Simulation summary

r2SCAN meta-GGA predicts that a rhombohedral intermetallic Ta₆Mo(101̄1) slab in R3̄ (t_film = 8.2 Å) has an E_surf of 2.97 J m⁻².
GGA-PBEsol gives monoclinic vanadium aluminum germanide V₈AlGe₂ in C2/m an elastic Debye temperature θD of 499.0 K.
DFT-LDA predicts that a nanosheet of TaMo₃S₄Se₄ (remark: doubtful) has a vacuum work function of 5.70 eV.
PET-OMAD-S (machine-learned potential) predicts that monoclinic Cd₃HgMg₄S₂Se₆ in Cm has a formation enthalpy of -0.86 eV atom⁻¹.
GGA-PBEsol gives a tetragonal intermetallic La₆ZnIn(100) slab in I4/mmm (t_film = 7.9 Å) a vacuum work function of 3.02 eV.
HISS predicts that a neutral O vacancy (1-fold site) in a sheet of CoTeMoO6 (36-atom cell) (remark: not the ground state; doubtful) has a CBM depth below vacuum of 4.41 eV.
HSE12 predicts that an orthorhombic Hf₃Ti₂C₂N₃(010) slab in Imm2 (t_film = 8.9 Å) (remark: doubtful: it includes the strain energy of another functional's geometry) has an E_surf of 1.58 J m⁻².
r2SCAN meta-GGA gives the (0001) surface of BeO in P63/m (5.5 Å film) a CBM depth below vacuum of 1.28 eV. When BeO (P63mc) is measured, the electron affinity is 1.5 eV.
HSE06 hybrid DFT predicts that hafnium incorporated on the zirconium sublattice in tetragonal zirconium platinum antimonide ZrPt₅Sb in P4/mmm (1 out of 4) has a density of states N(E) averaged over approximately EF ± 0.4 eV of 0.350 states/eV per atom.
HISS gives NiB in Cmcm a density of states N(E) averaged over approximately EF ± 0.4 eV of 0.172 states/eV per atom.
MACE-MPA-0 (machine-learned potential) predicts that monoclinic tantalum niobium vanadium nitride Ta₃Nb₂VN₃ in Cm has a formation enthalpy of -0.87 eV atom⁻¹.
SOGGA predicts that a tetragonal TiSiSb(100) slab in P4/nmm (t_film = 10.8 Å) has a density of states N(E) averaged over approximately EF ± 0.2 eV of 0.646 states/eV per atom.
HSEsol predicts that a (110) film of PtPdTe4 (about 12 Å thick (on the ordered crystal's own axes), with Se for the outermost Te) has a computed VBM–CBM gap of 0.00 eV.
GGA-PBEsol gives gold incorporated on the zinc sublattice (site 3 of 5) in monoclinic Be₅Zn₅S₈Te₂ in Cm (1 out of 10) (remark: doubtful) a cell spin magnetic moment of 0.280 μB and a maximum spin magnetic moment on a single atom of 0.037 μB.
HSEsol predicts that an orthorhombic magnesium lead tin selenide MgPb₂Sn₂Se₅(100) slab in Imm2 (t_film = 8.3 Å) has an ionization potential of 4.81 eV.
HSE06 hybrid DFT predicts that a neutral vacancy on the oxygen sublattice (next to 1 Mg and 1 Ta) in trigonal Ba₃MgTaNbO₉ in P3m1 (30 atoms/cell) has a computed largest energy gap near the Fermi level of 3.099 eV and a computed HOMO-LUMO gap of 0.586 eV.
r2SCAN meta-GGA predicts that a tetragonal intermetallic Sc₅In₂Al(100) slab in I4/mmm (t_film = 4.5 Å) has an E_surf of 1.05 J m⁻².
r2SCAN meta-GGA predicts that a film, in (112̄0) orientation, of magnesium zinc phosphide MgZn₂P₂ (ca. 8 Å thick, in the ordered crystal's own setting, outermost Zn sites occupied by Cu) has a vacuum work function of 4.99 eV.
r2SCAN+D3(BJ) gives a nanosheet of monoclinic VSn₃SSe₇ in Pm (layer count 1) an average nearest-neighbour interatomic distance of 2.591 angstrom, a thickness excluding van der Waals radii of 3.371 angstrom, a lattice parameter along the a axis of 3.717 angstrom and a b-axis lattice constant of 13.04 angstrom.
HSE06 hybrid DFT predicts that a neutral vacancy on the tin sublattice (next to 3 S) in rhombohedral Sn₂SSe in R3m (28 atoms/cell) has a computed largest energy gap near the Fermi level of 0.698 eV and a computed HOMO-LUMO gap of 0.000 eV.
BLYP gives a rhombohedral niobium gold carbide Nb₂AuC(112̄0) slab in R3m (t_film = 6.2 Å) a density of states N(E) averaged over approximately EF ± 0.2 eV of 0.511 states/eV per atom.
r2SCAN+D3(BJ)+SOC gives tin incorporated on the antimony sublattice (site 2 of 2) in triclinic In₃GaP₂Sb₂ in P1 (1 out of 8) (remark: doubtful: it includes the strain energy of another functional's geometry) a ΔE_sub of 0.77 eV.
PBEsol0 gives carbon incorporated on the zinc sublattice (site 2 of 2) in orthorhombic Zn₃V₂O₈ (zinc orthovanadate) in Cmce (1 out of 6) a computed HOMO-LUMO gap of 2.902 eV.
r2SCAN meta-GGA gives a monoclinic Si₃C₂Ge(010) slab in Cm (t_film = 4.7 Å) a vacuum work function of 4.69 eV.
rev-vdW-DF2 gives triclinic SnSi₃S₄Te₄ in P1 a formation enthalpy of -0.31 eV atom⁻¹.
r2SCAN meta-GGA gives tetragonal AmOCl (americium oxychloride) in P4/nmm a formation enthalpy of -2.97 eV atom⁻¹. Measurements on it find a formation enthalpy of -228 kcal/mol (298 K).
r2SCAN+SOC gives a tetragonal intermetallic PdCu₃(100) slab in I4/mmm (t_film = 7.4 Å) (remark: doubtful: it includes the strain energy of another functional's geometry) an E_surf of 1.71 J m⁻².
WC gives tin incorporated on the zinc sublattice in tetragonal intermetallic CaZnIn₅ in P4/mmm (1 out of 4) a density of states N(E) averaged over approximately EF ± 0.4 eV of 0.385 states/eV per atom.
GGA-PBEsol predicts that the (110) surface of CoSn4 in Ccce (10.9 Å film) has an E_surf of 0.79 J m⁻².
optPBE-vdW gives antimony incorporated on the sulfur sublattice in monoclinic AsS (arsenic monosulfide) in C2/m (1 out of 24) a ΔE_sub of 0.80 eV.
GGA-PBEsol gives SrZnOTe in P63mc (remark: without LO-TO splitting) a highest Γ-point phonon frequency of 570 cm-1.
r2SCAN meta-GGA gives MgCd4Se5 in I-4 a formation enthalpy of -0.90 eV atom⁻¹.